| Compound | Symmetry | Case | Method | Remark | Result |
|---|---|---|---|---|---|
| V5Cr3 | P4/mmm | (110) surface, 10.2 Å film | HSE12s | - | density of electronic states g(E) within roughly 0.2 eV on either side of the Fermi level 0.671 states/eV per atom |
| Nb3VTe8 | R-3m | - | rVV10 | not the ground state | density of electronic states g(E) within roughly 0.4 eV on either side of the Fermi level 0.622 states/eV per atom; spin polarization P close to the Fermi level 8.07 %; GH 18.35 GPa; aggregate Young's modulus Y (VRH) 46.43 GPa; c11 82.48 GPa; c12 17.52 GPa |